DFT results

partially Br-substituted Si(100)-(2×1):H (one H per dimer atom, 0.8 H nm⁻² exchanged for Br), removal of one surface atom as SiBr(g), 1.18 nm² cell by HSE06//r2SCAN+rVV10 (remark: not checked against measurements; an upper bound) -> removal energy (at the easiest site found, with any ligands taken from the surface) 6.18 eV